1. Al₃Zn₄La₂Si (space group P-4m2, no. 115), neutral Si_Zn (site 2 of 3), supercell size: 40 atoms, reference: pure elements: SG4 (remark: doubtful: it includes the strain energy of another functional's geometry) formation energy -0.09 eV
2. AlGa₂CuSr (space group I-4m2, no. 119): MACE-MPA-0 (machine-learned potential) volume 20.3 Å³/atom